First-principles data

Within HSE06, Li2ZrCl6 [No. 148] is found to have a calculated least direct gap of 4.93 eV.
PbCdF6 [No. 148] was studied in r2SCAN, where its volume equals 15.6 Å³ per atom.
SrWS4 [I-42m] was studied in HSE06, where its calculated band gap equals 1.57 eV.
Within r2SCAN+rVV10, against HSE06's band edges, a H interstitial defect (H_i) in Sr2AsI [No. 166] is found to have a defect's donor level, below the conduction-band bottom of 0.82 eV, a defect's acceptor level, above the valence-band top of 1.28 eV and a defect's deepest level, from the nearer band edge of 0.82 eV.